harmonic transition-state theory on RPBE//rev-vdW-DF2 predicts that cyclo[CCHCHCH(O)CHCH]* → cyclo[CCCHCH(O)CHCH]* + H* on Ru(101̄5) has a log₁₀ of the forward rate constant k_f (s⁻¹) at 200 °C of 5.4, a log₁₀ of the forward rate constant k_f (s⁻¹) at 300 °C of 6.8, a log₁₀ of the forward rate constant k_f (s⁻¹) at 400 °C of 7.8 and a log10 of the reverse rate coefficient in s⁻¹ per surface site at 300 °C, for unit coverages of the reacting species of 6.1.

harmonic transition-state theory on optB88-vdW//rev-vdW-DF2 gives MoF₄* dissociation to MoF₃* + F* over the hexagonal MoSi₂(101̄1) surface with Si termination (remark: the same calculation in rev-vdW-DF2 missed its lab check on barriers; the surface itself rearranges) a log₁₀ of the forward rate constant k_f (s⁻¹) at 200 °C of 9.8, a log₁₀ of the forward rate constant k_f (s⁻¹) at 300 °C of 10.5 and a log₁₀ of the forward rate constant k_f (s⁻¹) at 400 °C of 11.0.

harmonic transition-state theory on rev-vdW-DF2 gives the reaction Mo(PhEt)* → Mo* + PhEt* on Mo(110) precovered with 8.0 O per nm² (1.12 nm² cell, PhEt: ethylbenzene) (remark: this method missed its lab check on clean surfaces' barriers; only an estimate, as no saddle converged) a log₁₀ of the forward rate constant k_f (s⁻¹) at 200 °C of -7.8, a log₁₀ of the forward rate constant k_f (s⁻¹) at 300 °C of -4.0 and a log₁₀ of the forward rate constant k_f (s⁻¹) at 400 °C of -1.3.

harmonic transition-state theory on RPBE//rev-vdW-DF2 predicts that the reaction CCCCC* → CCCC* + C* on Rh(211) has a log₁₀ of the forward rate constant k_f (s⁻¹) at 200 °C of 2.7, a log₁₀ of the forward rate constant k_f (s⁻¹) at 300 °C of 4.6, a log₁₀ of the forward rate constant k_f (s⁻¹) at 400 °C of 6.0 and a log10 of the reverse rate coefficient in s⁻¹ per surface site at 300 °C, for unit coverages of the reacting species of -4.6.

harmonic transition-state theory on r²SCAN+rVV10//rev-vdW-DF2 gives IrO(acac)* dissociation to Ir(acac)* + O* on the (111) surface of iridium (acac: acetylacetonate) (remark: the same calculation in rev-vdW-DF2 missed its lab check on barriers) a log₁₀ of the forward rate constant k_f (s⁻¹) at 200 °C of 5.8, a log₁₀ of the forward rate constant k_f (s⁻¹) at 300 °C of 7.1, a log₁₀ of the forward rate constant k_f (s⁻¹) at 400 °C of 8.0 and a log10 of the reverse rate coefficient in s⁻¹ per surface site at 300 °C, for unit coverages of the reacting species of 6.5.